Simulation summary

According to SOGGA, KRbIn2As2O (space group Cm) has a V/N of 26 Å³/atom.
According to MACE-MPA-0 (machine-learned potential), Hg2Zn2SeTe3 (space group P-4m2, No. 115) has a C44 of 23.34 GPa, a Poisson's ratio from the Hill-averaged bulk and shear moduli of 0.324, a longitudinal sound speed in the polycrystalline material of 3.118 km/s, an isotropic aggregate V_S of 1.591 km/s and an elastic-constant Debye temperature T_D of 167.9 K.